Simulation summary

DFT-PBEsol predicts that anatase TiO2:C (1 C_Ti per 16 f.u.) (stress-free, space group P1, the ideal anatase cell's axes a ≤ b) (remark: not checked against measurements; includes local shifts around the defects) has a site-averaged Ti polar displacement δa of 0.010 angstrom, a polar displacement parallel to b averaged over titanium sites of 0.010 angstrom and a polar displacement parallel to c averaged over titanium sites of 0.011 angstrom.
r2SCAN+rVV10 predicts that perovskite SrTiO3 with 4 Sr replaced by Ba in a supercell of 8 formula units (one quasi-random cell, (111) film clamped to the lattice of SrRuO3, space group Cc, pseudocubic axes a ≤ b ≤ c) (remark: not checked against measurements; for one orientation of the dopants; omits the quantum motion that keeps real SrTiO3 non-polar; includes local shifts around the defects) has a site-averaged Ti polar displacement δa of 0.063 angstrom, a polar displacement parallel to b averaged over titanium sites of 0.063 angstrom and a polar displacement parallel to c averaged over titanium sites of 0.066 angstrom.
r2SCAN+rVV10 gives a BaTiO3–BaZrO3 perovskite superlattice with (110) orientation (2 and 2 cation planes in turn, stress-free, space group Pma2, pseudocubic axes a ≤ b) (remark: not checked against measurements) a site-averaged Ti polar displacement δa of 0.000 angstrom, a polar displacement parallel to b averaged over titanium sites of 0.000 angstrom and a polar displacement parallel to c averaged over titanium sites of 0.192 angstrom.